Relaxed structures from a DFT study of Tc on C's site in C (Fd-3m)

They can include metastable forms and reference structures, such as a clean host or a free molecule. Learned potentials proposed many of the starting structures, and made any amorphous part.

A periodic cell (C215Tc, charge -1), relaxed in HSE06:
216
Lattice="0 0 10.6793 0 -10.6793 0 10.6793 0 0" pbc="T T T"
C 4.169 -6.839 0.281
C 2.061 -4.731 0.281
C 0.441 -10.238 0.444
C 4.007 -10.238 0.443
C 7.573 -10.243 0.445
C 2.227 -8.463 0.447
C 5.822 -8.491 0.444
C 9.341 -8.459 0.444
C 0.437 -6.672 0.447
C 7.568 -6.677 0.443
C 5.793 -4.897 0.447
C 9.341 -4.893 0.443
C 0.408 -3.078 0.444
C 4.002 -3.107 0.447
C 7.568 -3.11 0.444
C 2.223 -1.332 0.443
C 5.789 -1.332 0.444
C 9.336 -1.327 0.445
C 6.694 -9.364 1.331
C 10.215 -9.364 1.338
C 3.115 -9.348 1.335
C 4.941 -7.611 1.312
C 8.455 -7.567 1.335
Tc 3.115 -5.785 1.335
C 6.678 -5.785 1.335
C 10.231 -5.785 1.335
C 1.289 -3.959 1.312
C 8.455 -4.003 1.335
C 3.115 -2.221 1.335
C 6.694 -2.206 1.338
C 10.216 -2.206 1.331
C 1.333 -0.445 1.335
C 4.897 -0.445 1.335
C 8.455 -0.445 1.335
C 1.289 -7.611 1.358
C 4.941 -3.958 1.358
C 2.223 -10.238 2.227
C 5.789 -10.238 2.225
C 9.336 -10.243 2.225
C 0.408 -8.492 2.225
C 4.002 -8.463 2.222
C 7.568 -8.459 2.225
C 5.793 -6.672 2.222
C 9.341 -6.677 2.227
C 0.437 -4.897 2.222
C 7.568 -4.893 2.227
C 2.227 -3.107 2.222
C 5.822 -3.078 2.225
C 9.341 -3.11 2.225
C 0.441 -1.332 2.225
C 4.007 -1.332 2.227
C 7.573 -1.327 2.225
C 2.061 -6.839 2.389
C 4.169 -4.731 2.389
C 1.327 -9.36 3.123
C 4.894 -9.347 3.114
C 8.452 -9.348 3.117
C 6.677 -7.564 3.114
C 10.219 -7.573 3.123
C 8.455 -5.785 3.117
C 6.69 -3.997 3.123
C 10.232 -4.005 3.114
C 1.335 -2.223 3.114
C 4.903 -2.21 3.123
C 8.457 -2.222 3.117
C 3.115 -0.445 3.117
C 6.678 -0.443 3.117
C 10.231 -0.447 3.117
C 3.092 -7.611 3.161
C 1.289 -5.808 3.161
C 4.941 -5.762 3.161
C 3.138 -3.959 3.161
C 0.441 -10.241 4.009
C 4.005 -10.238 4.009
C 7.564 -10.234 4.006
C 2.224 -8.492 4.042
C 5.783 -8.453 4.003
C 9.338 -8.459 4.009
C 0.408 -6.675 4.041
C 4.002 -6.672 4.013
C 7.568 -6.675 4.009
C 2.227 -4.897 4.013
C 5.822 -4.894 4.042
C 9.341 -4.894 4.009
C 0.446 -3.116 4.003
C 4.005 -3.078 4.042
C 7.571 -3.111 4.009
C 2.224 -1.332 4.009
C 5.789 -1.328 4.009
C 9.345 -1.336 4.006
C 3.112 -9.364 4.914
C 6.674 -9.344 4.894
C 10.232 -9.347 4.897
C 1.327 -7.573 4.91
C 4.894 -7.564 4.897
C 8.452 -7.567 4.898
C 3.115 -5.785 4.898
C 6.694 -5.781 4.914
C 10.216 -5.788 4.914
C 1.335 -4.005 4.897
C 4.903 -3.997 4.91
C 8.457 -4.003 4.898
C 3.118 -2.206 4.914
C 6.677 -2.222 4.897
C 10.235 -2.226 4.894
C 1.333 -0.447 4.898
C 4.897 -0.443 4.898
C 8.455 -0.445 4.896
C 2.225 -10.243 5.793
C 5.786 -10.234 5.784
C 9.343 -10.236 5.786
C 0.441 -8.459 5.791
C 4.005 -8.459 5.788
C 7.564 -8.456 5.784
C 2.223 -6.677 5.788
C 5.789 -6.675 5.788
C 9.336 -6.675 5.793
C 0.441 -4.894 5.788
C 4.007 -4.893 5.788
C 7.573 -4.895 5.793
C 2.224 -3.11 5.788
C 5.789 -3.111 5.791
C 9.345 -3.114 5.784
C 0.444 -1.336 5.784
C 4.005 -1.327 5.793
C 7.566 -1.334 5.786
C 1.333 -9.348 6.677
C 4.897 -9.348 6.672
C 8.455 -9.346 6.674
C 3.115 -7.567 6.674
C 6.678 -7.567 6.672
C 10.231 -7.567 6.677
C 1.333 -5.785 6.674
C 4.897 -5.785 6.674
C 8.455 -5.785 6.674
C 3.115 -4.003 6.674
C 6.678 -4.003 6.677
C 10.231 -4.003 6.672
C 1.333 -2.222 6.672
C 4.897 -2.222 6.677
C 8.455 -2.224 6.674
C 3.115 -0.445 6.674
C 6.676 -0.445 6.674
C 10.233 -0.445 6.674
C 0.444 -10.234 7.565
C 4.005 -10.243 7.556
C 7.566 -10.236 7.563
C 2.224 -8.459 7.561
C 5.789 -8.459 7.558
C 9.345 -8.456 7.565
C 0.441 -6.675 7.561
C 4.007 -6.677 7.561
C 7.573 -6.675 7.556
C 2.223 -4.893 7.561
C 5.789 -4.894 7.561
C 9.336 -4.895 7.556
C 0.441 -3.111 7.558
C 4.005 -3.11 7.561
C 7.564 -3.114 7.565
C 2.225 -1.326 7.556
C 5.786 -1.336 7.565
C 9.343 -1.334 7.563
C 3.118 -9.364 8.435
C 4.903 -7.573 8.439
C 6.694 -5.788 8.435
C 10.215 -5.781 8.435
C 1.327 -3.997 8.439
C 3.112 -2.206 8.435
C 6.677 -9.347 8.452
C 10.235 -9.344 8.455
C 1.335 -7.564 8.452
C 8.457 -7.567 8.451
C 3.115 -5.785 8.451
C 4.894 -4.005 8.452
C 8.452 -4.003 8.451
C 6.674 -2.226 8.455
C 10.232 -2.222 8.452
C 1.333 -0.443 8.451
C 4.897 -0.447 8.451
C 8.455 -0.445 8.453
C 2.224 -10.238 9.34
C 5.789 -10.241 9.34
C 9.345 -10.234 9.343
C 0.446 -8.453 9.346
C 4.005 -8.491 9.307
C 7.571 -8.459 9.34
C 2.227 -6.672 9.336
C 5.822 -6.675 9.307
C 9.341 -6.675 9.34
C 0.408 -4.894 9.307
C 4.002 -4.897 9.336
C 7.568 -4.894 9.34
C 2.224 -3.078 9.307
C 5.783 -3.116 9.346
C 9.338 -3.111 9.34
C 0.441 -1.328 9.34
C 4.005 -1.332 9.34
C 7.564 -1.336 9.343
C 4.903 -9.36 10.226
C 1.335 -9.347 10.235
C 8.457 -9.348 10.232
C 3.138 -7.611 10.188
C 6.69 -7.573 10.226
C 10.232 -7.564 10.235
C 1.289 -5.762 10.188
C 4.941 -5.808 10.188
C 8.455 -5.785 10.232
C 3.092 -3.958 10.188
C 6.677 -4.005 10.235
C 10.219 -3.997 10.226
C 1.327 -2.21 10.226
C 4.894 -2.223 10.235
C 8.452 -2.222 10.232
C 3.115 -0.445 10.232
C 6.678 -0.447 10.232
C 10.231 -0.443 10.232

A periodic cell (C215Tc, net moment 1 μB), relaxed in HSE06:
216
Lattice="0 0 10.6793 0 -10.6793 0 10.6793 0 0" pbc="T T T"
C 4.169 -6.848 0.281
C 2.061 -4.722 0.281
C 0.439 -10.239 0.444
C 4.008 -10.241 0.442
C 7.573 -10.243 0.444
C 2.225 -8.472 0.445
C 5.822 -8.494 0.442
C 9.341 -8.459 0.445
C 0.435 -6.675 0.449
C 7.568 -6.677 0.443
C 5.795 -4.894 0.449
C 9.341 -4.892 0.443
C 0.408 -3.075 0.442
C 4.004 -3.098 0.445
C 7.568 -3.11 0.445
C 2.222 -1.329 0.442
C 5.79 -1.331 0.444
C 9.336 -1.327 0.444
C 3.115 -9.355 1.335
C 6.694 -9.364 1.332
C 10.215 -9.364 1.337
C 4.943 -7.618 1.315
C 8.455 -7.567 1.335
Tc 3.115 -5.785 1.335
C 6.68 -5.785 1.335
C 10.229 -5.785 1.335
C 1.287 -3.952 1.315
C 8.455 -4.002 1.335
C 3.115 -2.215 1.335
C 6.694 -2.206 1.337
C 10.215 -2.206 1.332
C 1.331 -0.445 1.335
C 4.898 -0.445 1.335
C 8.455 -0.445 1.335
C 1.287 -7.618 1.355
C 4.943 -3.952 1.355
C 2.222 -10.24 2.228
C 5.79 -10.239 2.226
C 9.336 -10.243 2.225
C 0.408 -8.494 2.228
C 4.005 -8.472 2.224
C 7.568 -8.459 2.225
C 5.795 -6.675 2.221
C 9.341 -6.677 2.227
C 0.435 -4.894 2.221
C 7.568 -4.892 2.227
C 2.225 -3.098 2.224
C 5.822 -3.075 2.228
C 9.341 -3.11 2.225
C 0.439 -1.331 2.226
C 4.008 -1.329 2.228
C 7.573 -1.327 2.225
C 2.061 -6.848 2.389
C 4.169 -4.722 2.389
C 1.326 -9.362 3.124
C 4.896 -9.35 3.116
C 8.453 -9.348 3.117
C 6.678 -7.566 3.115
C 10.22 -7.573 3.122
C 8.455 -5.785 3.117
C 6.689 -3.996 3.122
C 10.232 -4.004 3.115
C 1.333 -2.219 3.116
C 4.904 -2.207 3.124
C 8.457 -2.222 3.117
C 3.115 -0.445 3.118
C 6.679 -0.443 3.118
C 10.23 -0.447 3.118
C 3.095 -7.618 3.162
C 1.295 -5.8 3.154
C 4.935 -5.769 3.154
C 3.135 -3.952 3.162
C 0.44 -10.242 4.01
C 4.006 -10.239 4.01
C 7.565 -10.234 4.006
C 2.222 -8.494 4.041
C 5.784 -8.455 4.004
C 9.338 -8.459 4.009
C 0.413 -6.677 4.037
C 4.001 -6.675 4.014
C 7.568 -6.675 4.008
C 2.229 -4.894 4.014
C 5.817 -4.892 4.037
C 9.342 -4.894 4.008
C 0.446 -3.115 4.004
C 4.008 -3.075 4.041
C 7.571 -3.11 4.009
C 2.224 -1.331 4.01
C 5.79 -1.327 4.01
C 9.345 -1.336 4.006
C 3.112 -9.364 4.913
C 6.675 -9.344 4.895
C 10.231 -9.347 4.898
C 1.328 -7.573 4.909
C 4.895 -7.566 4.898
C 8.453 -7.567 4.898
C 3.115 -5.785 4.9
C 6.69 -5.783 4.91
C 10.219 -5.787 4.91
C 1.335 -4.004 4.897
C 4.902 -3.996 4.909
C 8.457 -4.003 4.898
C 3.117 -2.206 4.914
C 6.678 -2.222 4.898
C 10.234 -2.225 4.895
C 1.332 -0.447 4.899
C 4.898 -0.443 4.899
C 8.455 -0.445 4.896
C 2.224 -10.243 5.793
C 5.786 -10.234 5.785
C 9.343 -10.236 5.786
C 0.44 -8.459 5.791
C 4.005 -8.459 5.788
C 7.564 -8.456 5.784
C 2.223 -6.677 5.788
C 5.788 -6.675 5.787
C 9.337 -6.675 5.792
C 0.441 -4.894 5.787
C 4.007 -4.892 5.788
C 7.572 -4.894 5.792
C 2.225 -3.11 5.788
C 5.789 -3.11 5.791
C 9.345 -3.114 5.784
C 0.443 -1.336 5.785
C 4.006 -1.327 5.793
C 7.566 -1.334 5.786
C 1.332 -9.348 6.676
C 4.897 -9.348 6.673
C 8.455 -9.346 6.674
C 3.115 -7.567 6.674
C 6.678 -7.567 6.672
C 10.231 -7.567 6.677
C 1.333 -5.785 6.674
C 4.897 -5.785 6.674
C 8.455 -5.785 6.674
C 3.115 -4.002 6.674
C 6.678 -4.003 6.677
C 10.231 -4.003 6.672
C 1.332 -2.222 6.673
C 4.897 -2.222 6.676
C 8.455 -2.224 6.674
C 3.115 -0.445 6.674
C 6.676 -0.445 6.674
C 10.233 -0.445 6.674
C 0.443 -10.234 7.564
C 4.006 -10.243 7.556
C 7.566 -10.236 7.563
C 2.225 -8.459 7.561
C 5.789 -8.459 7.558
C 9.345 -8.456 7.565
C 0.441 -6.675 7.562
C 4.007 -6.677 7.561
C 7.572 -6.675 7.557
C 2.223 -4.892 7.561
C 5.788 -4.894 7.562
C 9.337 -4.894 7.557
C 0.44 -3.11 7.558
C 4.005 -3.11 7.561
C 7.564 -3.114 7.565
C 2.224 -1.327 7.556
C 5.786 -1.336 7.564
C 9.343 -1.334 7.563
C 3.117 -9.364 8.435
C 4.902 -7.573 8.44
C 3.115 -5.785 8.449
C 6.69 -5.787 8.439
C 10.219 -5.783 8.439
C 1.328 -3.996 8.44
C 3.112 -2.206 8.435
C 6.678 -9.347 8.451
C 10.234 -9.344 8.454
C 1.335 -7.566 8.451
C 8.457 -7.567 8.451
C 4.895 -4.004 8.452
C 8.452 -4.003 8.451
C 6.675 -2.225 8.454
C 10.231 -2.222 8.451
C 1.332 -0.443 8.45
C 4.898 -0.447 8.45
C 8.455 -0.445 8.453
C 2.224 -10.239 9.339
C 5.79 -10.242 9.339
C 9.345 -10.234 9.343
C 0.446 -8.455 9.345
C 4.008 -8.494 9.308
C 7.571 -8.459 9.34
C 2.229 -6.675 9.335
C 5.817 -6.677 9.312
C 9.342 -6.675 9.341
C 0.413 -4.892 9.312
C 4.001 -4.894 9.335
C 7.567 -4.894 9.341
C 2.222 -3.075 9.308
C 5.784 -3.115 9.345
C 9.338 -3.11 9.34
C 0.44 -1.327 9.339
C 4.006 -1.331 9.339
C 7.565 -1.336 9.343
C 1.333 -9.35 10.233
C 4.904 -9.362 10.225
C 8.457 -9.348 10.232
C 3.135 -7.618 10.187
C 6.689 -7.573 10.227
C 10.231 -7.566 10.234
C 1.295 -5.769 10.195
C 4.934 -5.8 10.195
C 8.455 -5.785 10.232
C 3.095 -3.952 10.187
C 6.678 -4.004 10.234
C 10.22 -3.996 10.227
C 1.326 -2.207 10.225
C 4.896 -2.219 10.233
C 8.453 -2.222 10.232
C 3.115 -0.445 10.231
C 6.679 -0.447 10.231
C 10.23 -0.443 10.231

A periodic cell (C215Tc, charge +1, net moment 2 μB), relaxed in HSE06:
216
Lattice="0 0 10.6793 0 -10.6793 0 10.6793 0 0" pbc="T T T"
C 4.176 -6.846 0.274
C 2.054 -4.724 0.274
C 0.44 -10.238 0.444
C 4.008 -10.24 0.442
C 7.572 -10.242 0.444
C 2.225 -8.471 0.445
C 5.82 -8.49 0.44
C 9.34 -8.459 0.444
C 0.428 -6.674 0.445
C 7.57 -6.677 0.442
C 5.801 -4.895 0.445
C 9.339 -4.892 0.442
C 0.409 -3.079 0.44
C 4.005 -3.098 0.445
C 7.568 -3.11 0.444
C 2.222 -1.329 0.442
C 5.79 -1.331 0.444
C 9.337 -1.327 0.444
C 3.115 -9.354 1.335
C 6.692 -9.361 1.334
C 10.217 -9.362 1.336
C 1.288 -7.612 1.347
C 4.942 -7.612 1.323
C 8.454 -7.568 1.335
Tc 3.115 -5.785 1.335
C 6.684 -5.785 1.335
C 10.224 -5.785 1.335
C 1.288 -3.958 1.323
C 4.942 -3.958 1.347
C 8.454 -4.001 1.335
C 3.115 -2.215 1.335
C 6.692 -2.208 1.336
C 10.217 -2.208 1.334
C 1.332 -0.445 1.335
C 4.898 -0.445 1.335
C 8.454 -0.445 1.335
C 2.222 -10.24 2.228
C 5.79 -10.238 2.226
C 9.337 -10.242 2.226
C 0.409 -8.49 2.23
C 4.005 -8.471 2.225
C 7.568 -8.459 2.226
C 5.801 -6.674 2.225
C 9.339 -6.677 2.228
C 0.428 -4.895 2.225
C 7.57 -4.892 2.228
C 2.225 -3.098 2.225
C 5.82 -3.079 2.23
C 9.34 -3.11 2.226
C 0.44 -1.331 2.226
C 4.008 -1.329 2.228
C 7.572 -1.327 2.226
C 2.054 -6.846 2.396
C 4.176 -4.724 2.396
C 1.327 -9.36 3.123
C 4.897 -9.35 3.117
C 8.453 -9.348 3.118
C 6.68 -7.567 3.117
C 10.218 -7.573 3.123
C 8.454 -5.785 3.118
C 6.691 -3.997 3.123
C 10.229 -4.002 3.117
C 1.332 -2.219 3.117
C 4.903 -2.209 3.123
C 8.456 -2.221 3.118
C 3.115 -0.445 3.118
C 6.678 -0.443 3.118
C 10.231 -0.447 3.118
C 3.103 -7.612 3.162
C 1.288 -5.797 3.162
C 4.942 -5.772 3.162
C 3.127 -3.958 3.162
C 0.44 -10.241 4.01
C 4.005 -10.238 4.01
C 7.564 -10.234 4.007
C 2.22 -8.49 4.041
C 5.785 -8.455 4.005
C 9.337 -8.46 4.01
C 0.409 -6.68 4.041
C 4.005 -6.674 4.021
C 7.568 -6.675 4.01
C 2.225 -4.895 4.021
C 5.82 -4.889 4.041
C 9.34 -4.894 4.01
C 0.444 -3.114 4.005
C 4.01 -3.079 4.041
C 7.572 -3.109 4.01
C 2.224 -1.331 4.01
C 5.79 -1.328 4.01
C 9.344 -1.335 4.007
C 3.113 -9.362 4.912
C 6.675 -9.345 4.895
C 10.231 -9.348 4.898
C 1.327 -7.573 4.911
C 4.897 -7.567 4.9
C 8.453 -7.567 4.898
C 3.115 -5.785 4.905
C 6.692 -5.783 4.912
C 10.217 -5.786 4.912
C 1.332 -4.002 4.9
C 4.903 -3.997 4.911
C 8.456 -4.002 4.898
C 3.116 -2.208 4.912
C 6.678 -2.222 4.898
C 10.234 -2.224 4.895
C 1.332 -0.447 4.898
C 4.898 -0.443 4.898
C 8.454 -0.445 4.896
C 2.224 -10.242 5.792
C 5.786 -10.234 5.785
C 9.343 -10.236 5.786
C 0.44 -8.46 5.792
C 4.005 -8.459 5.789
C 7.564 -8.456 5.785
C 2.222 -6.677 5.79
C 5.79 -6.675 5.789
C 9.337 -6.676 5.792
C 0.44 -4.894 5.789
C 4.008 -4.892 5.79
C 7.572 -4.894 5.792
C 2.224 -3.11 5.789
C 5.79 -3.109 5.792
C 9.344 -3.113 5.785
C 0.443 -1.335 5.785
C 4.006 -1.327 5.792
C 7.566 -1.333 5.786
C 1.332 -9.348 6.676
C 4.898 -9.348 6.673
C 8.454 -9.346 6.675
C 3.115 -7.568 6.675
C 6.678 -7.567 6.673
C 10.231 -7.567 6.676
C 1.332 -5.785 6.675
C 4.898 -5.785 6.675
C 8.454 -5.785 6.675
C 3.115 -4.001 6.675
C 6.678 -4.002 6.676
C 10.231 -4.002 6.673
C 1.332 -2.221 6.673
C 4.898 -2.221 6.676
C 8.454 -2.223 6.675
C 3.115 -0.445 6.675
C 6.676 -0.445 6.675
C 10.233 -0.445 6.675
C 0.443 -10.234 7.565
C 4.006 -10.242 7.557
C 7.566 -10.236 7.563
C 2.224 -8.459 7.561
C 5.79 -8.46 7.557
C 9.344 -8.456 7.565
C 0.44 -6.675 7.561
C 4.008 -6.677 7.559
C 7.572 -6.676 7.557
C 2.222 -4.892 7.559
C 5.79 -4.894 7.561
C 9.337 -4.894 7.557
C 0.44 -3.109 7.557
C 4.005 -3.11 7.561
C 7.564 -3.113 7.565
C 2.224 -1.327 7.557
C 5.786 -1.335 7.565
C 9.343 -1.334 7.563
C 3.116 -9.361 8.437
C 1.332 -7.567 8.449
C 4.903 -7.573 8.438
C 3.115 -5.785 8.445
C 6.692 -5.786 8.437
C 10.217 -5.783 8.437
C 1.327 -3.997 8.438
C 4.897 -4.002 8.449
C 3.113 -2.208 8.437
C 6.678 -9.348 8.451
C 10.234 -9.345 8.454
C 8.456 -7.567 8.451
C 8.453 -4.002 8.451
C 6.675 -2.224 8.454
C 10.231 -2.222 8.451
C 1.332 -0.443 8.451
C 4.898 -0.447 8.451
C 8.454 -0.445 8.453
C 2.224 -10.238 9.339
C 5.79 -10.241 9.339
C 9.344 -10.234 9.343
C 0.444 -8.455 9.344
C 4.01 -8.49 9.309
C 7.572 -8.46 9.339
C 2.225 -6.674 9.328
C 5.82 -6.68 9.309
C 9.34 -6.675 9.339
C 0.409 -4.889 9.309
C 4.005 -4.895 9.328
C 7.568 -4.894 9.339
C 2.22 -3.079 9.309
C 5.785 -3.114 9.344
C 9.337 -3.109 9.339
C 0.44 -1.328 9.339
C 4.005 -1.331 9.339
C 7.564 -1.335 9.343
C 4.903 -9.36 10.226
C 1.332 -9.35 10.232
C 8.456 -9.348 10.232
C 3.127 -7.612 10.187
C 6.691 -7.573 10.226
C 10.229 -7.567 10.232
C 1.288 -5.772 10.187
C 4.942 -5.797 10.187
C 8.454 -5.785 10.231
C 3.103 -3.958 10.187
C 6.68 -4.002 10.232
C 10.218 -3.997 10.226
C 1.327 -2.209 10.226
C 4.897 -2.219 10.232
C 8.453 -2.221 10.232
C 3.115 -0.445 10.231
C 6.678 -0.447 10.232
C 10.231 -0.443 10.232

A periodic cell (C215Tc, net moment 1 μB), relaxed in HSE06:
216
Lattice="0 0 10.6793 0 -10.6793 0 10.6793 0 0" pbc="T T T"
C 4.178 -6.839 0.28
C 2.052 -4.731 0.28
C 0.441 -10.238 0.444
C 4.007 -10.238 0.442
C 7.573 -10.243 0.443
C 2.225 -8.465 0.448
C 5.825 -8.492 0.441
C 9.34 -8.46 0.443
C 0.428 -6.674 0.444
C 7.571 -6.678 0.441
C 5.802 -4.895 0.444
C 9.339 -4.892 0.441
C 0.406 -3.078 0.441
C 4.006 -3.105 0.448
C 7.569 -3.109 0.443
C 2.223 -1.331 0.442
C 5.79 -1.332 0.444
C 9.336 -1.326 0.443
C 6.694 -9.364 1.331
C 10.215 -9.364 1.336
C 3.115 -9.35 1.334
C 4.948 -7.612 1.314
C 8.455 -7.568 1.334
Tc 3.115 -5.785 1.334
C 6.685 -5.785 1.334
C 10.224 -5.785 1.334
C 1.282 -3.957 1.314
C 8.455 -4.001 1.334
C 3.115 -2.22 1.334
C 6.694 -2.206 1.336
C 10.215 -2.206 1.331
C 1.333 -0.445 1.334
C 4.898 -0.445 1.334
C 8.455 -0.445 1.334
C 1.282 -7.612 1.354
C 4.948 -3.957 1.354
C 2.223 -10.238 2.226
C 5.79 -10.238 2.224
C 9.336 -10.243 2.224
C 0.406 -8.492 2.227
C 4.006 -8.465 2.22
C 7.569 -8.46 2.225
C 5.802 -6.674 2.223
C 9.339 -6.678 2.227
C 0.428 -4.895 2.223
C 7.571 -4.892 2.227
C 2.225 -3.105 2.22
C 5.825 -3.078 2.227
C 9.34 -3.109 2.225
C 0.441 -1.332 2.224
C 4.007 -1.331 2.226
C 7.573 -1.326 2.224
C 2.052 -6.839 2.388
C 4.178 -4.731 2.388
C 1.327 -9.359 3.121
C 4.896 -9.348 3.114
C 8.453 -9.349 3.117
C 6.681 -7.566 3.115
C 10.217 -7.574 3.123
C 8.455 -5.785 3.117
C 6.693 -3.996 3.123
C 10.229 -4.003 3.115
C 1.334 -2.222 3.114
C 4.904 -2.211 3.121
C 8.457 -2.221 3.117
C 3.115 -0.445 3.116
C 6.678 -0.443 3.116
C 10.232 -0.447 3.116
C 3.1 -7.604 3.153
C 1.282 -5.805 3.161
C 4.948 -5.765 3.161
C 3.131 -3.965 3.153
C 0.441 -10.241 4.008
C 4.006 -10.237 4.007
C 7.564 -10.235 4.005
C 2.223 -8.487 4.036
C 5.785 -8.454 4.003
C 9.337 -8.46 4.009
C 0.406 -6.678 4.04
C 4.006 -6.671 4.013
C 7.569 -6.676 4.009
C 2.225 -4.899 4.013
C 5.825 -4.892 4.04
C 9.34 -4.894 4.009
C 0.445 -3.115 4.003
C 4.007 -3.083 4.036
C 7.573 -3.109 4.009
C 2.225 -1.332 4.007
C 5.789 -1.329 4.008
C 9.345 -1.335 4.005
C 3.113 -9.36 4.909
C 6.675 -9.345 4.894
C 10.232 -9.348 4.897
C 1.327 -7.572 4.908
C 4.896 -7.565 4.896
C 8.453 -7.568 4.898
C 3.115 -5.785 4.899
C 6.694 -5.782 4.912
C 10.215 -5.787 4.912
C 1.334 -4.005 4.896
C 4.904 -3.998 4.908
C 8.457 -4.002 4.898
C 3.117 -2.209 4.909
C 6.678 -2.222 4.897
C 10.235 -2.225 4.894
C 1.333 -0.447 4.897
C 4.897 -0.443 4.897
C 8.455 -0.445 4.895
C 2.225 -10.242 5.791
C 5.786 -10.234 5.783
C 9.344 -10.236 5.785
C 0.441 -8.459 5.79
C 4.006 -8.458 5.786
C 7.564 -8.456 5.783
C 2.223 -6.677 5.787
C 5.79 -6.675 5.787
C 9.336 -6.675 5.792
C 0.441 -4.895 5.787
C 4.007 -4.893 5.787
C 7.573 -4.894 5.792
C 2.225 -3.111 5.786
C 5.789 -3.11 5.79
C 9.345 -3.113 5.783
C 0.444 -1.335 5.783
C 4.006 -1.328 5.791
C 7.566 -1.334 5.785
C 1.333 -9.348 6.675
C 4.897 -9.348 6.671
C 8.455 -9.346 6.673
C 3.115 -7.567 6.673
C 6.678 -7.567 6.671
C 10.232 -7.567 6.675
C 1.333 -5.785 6.673
C 4.898 -5.785 6.673
C 8.455 -5.785 6.673
C 3.115 -4.003 6.673
C 6.678 -4.002 6.675
C 10.232 -4.002 6.671
C 1.333 -2.222 6.671
C 4.897 -2.222 6.675
C 8.455 -2.224 6.673
C 3.115 -0.445 6.673
C 6.676 -0.445 6.673
C 10.234 -0.445 6.673
C 0.444 -10.234 7.564
C 4.006 -10.242 7.556
C 7.566 -10.236 7.562
C 2.225 -8.458 7.56
C 5.789 -8.459 7.557
C 9.345 -8.456 7.563
C 0.441 -6.675 7.56
C 4.007 -6.677 7.56
C 7.573 -6.675 7.555
C 2.223 -4.893 7.56
C 5.79 -4.895 7.56
C 9.336 -4.894 7.555
C 0.441 -3.11 7.557
C 4.006 -3.111 7.56
C 7.564 -3.113 7.563
C 2.225 -1.328 7.556
C 5.786 -1.335 7.564
C 9.344 -1.334 7.562
C 3.117 -9.36 8.438
C 4.904 -7.572 8.439
C 8.457 -7.568 8.449
C 3.115 -5.785 8.448
C 6.694 -5.787 8.434
C 10.215 -5.782 8.434
C 1.327 -3.998 8.439
C 8.453 -4.002 8.449
C 3.113 -2.209 8.438
C 6.678 -9.348 8.45
C 10.235 -9.345 8.453
C 1.334 -7.565 8.45
C 4.896 -4.005 8.45
C 6.675 -2.225 8.453
C 10.232 -2.222 8.45
C 1.333 -0.443 8.45
C 4.897 -0.447 8.45
C 8.455 -0.445 8.452
C 2.225 -10.237 9.34
C 5.789 -10.241 9.339
C 9.345 -10.235 9.342
C 0.445 -8.454 9.344
C 4.007 -8.487 9.311
C 7.573 -8.46 9.338
C 2.225 -6.671 9.333
C 5.825 -6.678 9.306
C 9.34 -6.676 9.338
C 0.406 -4.892 9.306
C 4.006 -4.899 9.333
C 7.569 -4.894 9.338
C 2.223 -3.083 9.311
C 5.785 -3.115 9.344
C 9.337 -3.109 9.338
C 0.441 -1.329 9.339
C 4.006 -1.332 9.34
C 7.564 -1.335 9.342
C 4.904 -9.359 10.226
C 1.334 -9.347 10.233
C 8.457 -9.349 10.23
C 3.131 -7.604 10.194
C 6.693 -7.574 10.224
C 10.229 -7.566 10.232
C 1.282 -5.765 10.186
C 4.948 -5.805 10.186
C 8.455 -5.785 10.23
C 3.1 -3.965 10.194
C 6.681 -4.003 10.232
C 10.217 -3.996 10.224
C 1.327 -2.211 10.226
C 4.896 -2.222 10.233
C 8.453 -2.221 10.23
C 3.115 -0.445 10.231
C 6.678 -0.447 10.231
C 10.232 -0.443 10.231
